Computed values

## TiNbMo6 (space group P4/mmm), neutral Ti on the Nb site (Ti_Nb), 32-atom cell, from the pure elements
SevenNet-0 (machine-learned potential) results
formation energy E_f: -0.33 eV

## SrLa3Al8 (space group Cm), neutral La vacancy (next to 12 Al, 1 La and 3 Sr), 36-atom cell, from the pure elements
hybrid DFT (HSE06) results
remark: doubtful: it includes the strain energy of another functional's geometry
formation energy E_f: 2.18 eV

## NaY2AgSe4 (space group P2/m), neutral Ag vacancy, 32-atom cell, from the pure elements
DFT (r2SCAN) results
formation energy E_f: 0.85 eV

## Sc6Ir5Pt (space group Cmmm), neutral Sc-on-Ir antisite (site 3 of 3), 36-atom cell, from the pure elements
PET-OMAD-S (machine-learned potential) results
formation energy E_f: 2.09 eV

## Nb2Co3Cu (space group R-3m), neutral Cu on the Nb site (Cu_Nb), 24-atom cell, from the pure elements
optB86b-vdW results
remark: doubtful: it includes the strain energy of another functional's geometry
formation energy E_f: 0.74 eV

## Ta4CoP (space group P4/mcc), neutral Co vacancy (V_Co), 24-atom cell, from the pure elements
hybrid DFT (HSE06) results
remark: doubtful: it includes the strain energy of another functional's geometry
formation energy E_f: 2.99 eV

## CaMg2Ti2O7 (space group Imm2), neutral O vacancy (V_O) (site 4 of 4), 24-atom cell, from the pure elements
DFT (PBEsol) results
formation energy E_f: 5.50 eV

## Al5NP4 (space group I-4), neutral P-on-Al antisite (next to 4 P), 30-atom cell, from the pure elements
vdW-DF-cx results
remark: doubtful: it includes the strain energy of another functional's geometry
formation energy E_f: 2.86 eV

## Sc2TiVO6 (space group R3), neutral V vacancy, 40-atom cell, from the pure elements
AM05 results
remark: not the ground state; doubtful: it includes the strain energy of another functional's geometry
formation energy E_f: 1.00 eV

## Zr2N2Te (space group P-3m1), neutral Te vacancy (V_Te), 30-atom cell, from the pure elements
SCAN results
remark: doubtful: it includes the strain energy of another functional's geometry
formation energy E_f: 2.17 eV

## YbPdBi (space group F-43m), neutral Yb interstitial, 24-atom cell, from the pure elements
hybrid DFT (HSE06) results
remark: doubtful: it includes the strain energy of another functional's geometry
formation energy E_f: -0.74 eV

## TiMo5PtAl (space group Pmm2), neutral Ti on the Al site (Ti_Al), 32-atom cell, from the pure elements
SevenNet-l3i5 (machine-learned potential) results
formation energy E_f: 0.35 eV